DFT results

## (101)-oriented α-cristobalite SiO2 with a single-silanol surface concentration of 4.9 × 10¹⁴ cm⁻², surface O atom (bonded to Si, and to Hf of the adsorbate; 0.3 Å below the adsorbate-free surface's top heavy atom) beside the adsorbed product of the step O-Hf(NEtMe)3* + NH3 → O-Hf(NH2)(NEtMe)2* + HNEtMe (earlier: Hf(NEtMe)4 binds at O-H and loses NEtMe as HNEtMe), coverage 0.61 per nm²
HSE06 ΔSCF on r2SCAN+rVV10 geometries results
remark: its lab check passed, but had no case like this; the product may have lower forms
O 1s XPS peak position on a binding-energy scale zeroed at the adsorbate-free surface's vacuum level and calibrated with one measured line: 536.35 eV
ΔBE(O 1s) vs. the substrate peak: -1.60 eV